loss of one H atom from adsorbed NH3 to the Rh(111) surface, leaving NH2* and H*, at a PF3 precoverage of 3.0 per nm², supercell area of 1.01 nm² by rev-vdW-DF2 => N-H distance in the transition state (breaking bond) 1.44 Å, magnitude of the transition state's imaginary frequency (rigid slab) 1141 cm-1, net Bader charge on the adsorbate in the transition state 0.02 e, zero-point correction to the forward barrier -0.18 eV
surface dissociation step CHCNH2* + * → CHCNH* + H* on Co/Si-terminated CoSi2(110) by rev-vdW-DF2 => N-H distance in the transition state (breaking bond) 1.54 Å, magnitude of the transition state's imaginary frequency (rigid slab) 1119 cm-1, net Bader charge on the adsorbate in the transition state -1.98 e, zero-point correction to the forward barrier -0.18 eV
step N2H4* → NH2NH* + H* on DMBD-precovered Ru(0001) (1.3 DMBD/nm²), 1.59 nm² cell, dmbd: 2,3-dimethylbutadiene by rev-vdW-DF2 => N-H distance in the transition state (breaking bond) 1.49 Å, magnitude of the transition state's imaginary frequency (rigid slab) 1232 cm-1, net Bader charge on the adsorbate in the transition state -0.19 e, zero-point correction to the forward barrier -0.26 eV
bond scission in adsorbed CHCHNH yielding CHCHN* + H* on the Ni/Si termination of NiSi(010) (Miller indices for b < a < c) by rev-vdW-DF2 => N-H distance in the transition state (breaking bond) 1.50 Å, magnitude of the transition state's imaginary frequency (rigid slab) 1285 cm-1, net Bader charge on the adsorbate in the transition state -1.81 e, zero-point correction to the forward barrier -0.20 eV